Calculated properties

DFT (r2SCAN) predicts that Ni at the Σ7 (321)[-111] symmetric tilt grain boundary in fcc Rh (substituting for Rh, 3.7 solute atoms per nm²) has a smallest distance between an nickel atom and any rhodium atom of 2.40 angstrom, a nickel solute charge by Bader partitioning of 0.17 e and a dilation normal to the GB plane relative to the clean GB of -0.14 angstrom.